According to r2SCAN, the Ni-Pd compound Ni4Pd3 (I4/mmm, no. 139) has a transverse speed of sound in a polycrystal of 2.656 km/s and an elastic Debye temperature of 381.8 K. According to PBEsol, yttrium cobalt carbide (YCoC) (P42/mmc, no. 131) has a transverse speed of sound in a polycrystal of 3.234 km/s and an elastic Debye temperature of 440.7 K.